Calculated properties

Compound, Symmetry, Case, Functional, Defect bond length d_Si-Ga from a single-k-point calculation in the 64-site supercell [Å]
diamond-cubic Ge, Fd-3m, "Ga on Ge's site next to Si on Ge's site, at the measured lattice, charge -1, C3v symmetry", hybrid DFT (HSE06), 2.390